{"compound": "Si nitride Si-N bond cleavage by H2F3⁻ (Si(NHSiH3)(NH2)2-NHSiH3 cluster, aqueous phase)", "system": "microsolvated by 3 extra waters, 1 mol/L etchant, associative route", "method": "ωB97M-V/C-PCM//B3LYP-D4", "remark": "this method missed its lab check; probably overstates the barrier, as another protonated group would leave first; ωB97M-V's Si-N barriers are far below those from measured etch rates", "free energy of activation ΔG_act (25 °C, max. rise from reactants or any prior minimum) [kJ mol⁻¹]": 53.2, "common logarithm of the transition-state theory (TST) rate per bond per second in 1 molar etchant at 25 °C": 3.5}
{"compound": "polar orthorhombic (Pca21) HfO2 with La on 6.25% of the cation sites and Nb on 6.25% of the cation sites", "system": "(001) film at 0% biaxial strain, one quasi-random Hf28La2Nb2O64 cell, uniform polarization reversal with oxygen crossing the cation planes, through Pbcm", "method": "r2SCAN+rVV10", "mean anion displacement relative to the cations [angstrom]": 0.710, "effective charge per anion over the polarization reversal path [e]": -2.03}